one-shot HSE06 on r²SCAN+rVV10 orbitals and geometries gives a free-standing (001) film of 6 cation layers cut from polar orthorhombic (Pca21) ZrO2 (polar axis c, 1×2 cell, with 2 × (OH⁻ added on the positive face and H⁺ added on the negative face), doped with 1 Ge for Zr per 53 Å² cell, dopants in the outermost cation layer at the polarization's negative face) (remark: not checked against measurements) a ΔE_sol(Ge) (rutile GeO2 in, monoclinic ZrO2 out) of -0.827 eV per Ge.